Simulation summary

[r²SCAN] tetragonal Tl3Co4F13 [#139]: formation energy per atom = -2.1 eV/atom
[r2SCAN linear response] monoclinic CsTi2ICl4 [#12], transition: Néel: Curie-Weiss temperature from linear response = -299 K, magnon bandwidth from linear-response theory = 149 meV, spin-wave velocity (linear response) = 63.6 km/s
[r²SCAN] tetragonal TlAgF6 [#84]: maximum magnetic moment on an individual atom = 0.93 Bohr magnetons, magnetization = 0.00 T, energy change from FM to the most stable non-FM ordering = -9.6 meV per magnetic atom
[r²SCAN] Yb2Ta2WGe4 [P21/c]: net magnetization = 0.0 μB/atom
[the learned potential PET-MAD, at its own relaxed structure and not DFT's] rhombohedral Sr2Ti2Cu15 [#166]: volume V after geometry optimisation with a machine-learned force field = 14.65 Å3/atom, MLFF-predicted E_form after MLFF relaxation = -0.016 eV/atom, ΔE_MLIP vs. competing phases (all phases MLIP-relaxed) = 68 meV atom⁻¹
[r2SCAN+rVV10] triclinic ReTeCl [#2]: theoretical density = 7.52 g/cm³, energy above the convex hull of competing phases = -2 meV atom⁻¹, atomisation energy per atom = 4.46 eV/atom
[r2SCAN+U] rhombohedral Mn2(CO3)(SO3) [#146]: maximum magnetic moment on an individual atom = 4.35 Bohr magnetons, magnetization = 0.00 T, energy change from FM to the most stable non-FM ordering = -12.8 meV per magnetic atom
[PBE] Os2Al3 [I4/mmm]: formation energy per atom = -0.5 eV/atom
[r2SCAN+rVV10] rhombohedral LaAu3I6 [#148]: net magnetization = 0.0 μB/atom
[r²SCAN] tetragonal Ta5NiSi2 [#140]: formation energy per atom = -0.4 eV/atom
[HSE06] hexagonal Pb2HgCl6 [#189]: calculated min. direct gap = 3.44 eV
[PBE] cubic V3Cr13 [#221]: net magnetization = 0.0 μB/atom
[r²SCAN] Zr2TiN [Cmcm]: theoretical density = 6.10 g/cm³, energy above the convex hull of competing phases = 115 meV atom⁻¹, atomisation energy per atom = 6.16 eV/atom, density of states at the Fermi level = 0.54 per eV per atom
[r2SCAN+U] rhombohedral K2FeIO6 [#166]: theoretical density = 4.44 g/cm³, energy above the convex hull of competing phases = 23 meV atom⁻¹
[HSE06] LuBiTe3 [P3m1]: calculated band gap E_g = 1.5 eV
[G₀W₀@HSE06] orthorhombic CrF2 [#71], start: HSE06: HSE06+G0W0 band gap = 6.41 eV, spin-conserving E_g^dir (G0W0/HSE06) = 6.47 eV, splitting between majority- and minority-spin conduction band edges in HSE06-based G0W0 = 0.00 eV, VBM spin splitting (G0W0, HSE06 starting point) = 0.00 eV